[HSE06] Hf2Pt3(001) slab (space group I4/mmm, tetragonal), d_slab = 7.3 Å: theoretical band gap = 0.0 eV
[PBEsol] Fe3Co5 (space group P3m1): theoretical band gap = 0.0 eV
[r²SCAN] rocksalt PbPo(110) slab, d_slab = 7.0 Å: theoretical band gap = 0.0 eV
[HISS] Ni5Ru(010) slab (space group Pmmn, orthorhombic), d_slab = 3.7 Å: theoretical band gap = 0.0 eV
[HSE06] Co2CuNi(11-20) slab (space group P3m1, trigonal), d_slab = 6.2 Å: theoretical band gap = 0.0 eV
[HSE06+D3(BJ)] NbFeSe2 (space group P21/c), sheet, 2 layers: theoretical band gap = 0.0 eV
[HISS] Hf3PtSe8 (space group C2/m, monoclinic), freestanding sheet, number of layers: 1: theoretical band gap = 1.6 eV
[PBE0-1/3] HgMg2SSe3Zn (space group Pm, monoclinic): theoretical band gap = 3.1 eV
[HSEsol] PbZnSeTe (space group P3m1), sheet, 2 layers: theoretical band gap = 1.2 eV
[HSE06] Co5TaV2 (space group I4/mmm, tetragonal): theoretical band gap = 0.0 eV
[PBEsol+DMFT] AsBaPd(11-20) slab (space group P-6m2, hexagonal), d_slab = 10.8 Å: theoretical band gap = 0.0 eV
[HSEsol] MoPt3(110) slab (space group Pmmm, orthorhombic), d_slab = 9.0 Å: theoretical band gap = 0.0 eV
[WC] ZnInSn (space group F-43m), (110) surface, 18.6 Å film: theoretical band gap = 0.0 eV
[PBEsol] Ag2ScZn(110) slab (space group P4mm, tetragonal), d_slab = 9.4 Å: theoretical band gap = 0.0 eV
[PBEsol+DMFT] CoRh2Ti (space group C2/m, monoclinic): theoretical band gap = 0.0 eV
[HSE06] NaLiTe (space group Pnma), (010) surface, 11.4 Å film: theoretical band gap = 2.9 eV
[PBEsol] Br4Cs2Mg(100) slab (space group I4/mmm, tetragonal), d_slab = 8.0 Å: theoretical band gap = 3.3 eV
[PBEsol] AlC2V4Zn (space group P-6m2, hexagonal): theoretical band gap = 0.0 eV
[HSE06] AlNaSe2 (space group C2/m, monoclinic): theoretical band gap = 3.6 eV
[r²SCAN] F2TlV, film with its surfaces parallel to the (11-20) planes, thickness ≈ 10 Å, indices referred to the ordered cell: theoretical band gap = 0.0 eV
[HSE06] O4ScW(010) slab (space group Cmmm, orthorhombic), d_slab = 10.4 Å: theoretical band gap = 0.0 eV
[HSE06] Ru4TaTi3(110) slab (space group P4/mmm, tetragonal), d_slab = 4.3 Å: theoretical band gap = 0.0 eV
[GW (G0W0@HSE06)] B2BaF10Sr (space group Imm2, orthorhombic): theoretical band gap = 11.3 eV
[HISS] AgLaNiSi2(100) slab (space group P4/nmm, tetragonal), d_slab = 8.3 Å: theoretical band gap = 0.0 eV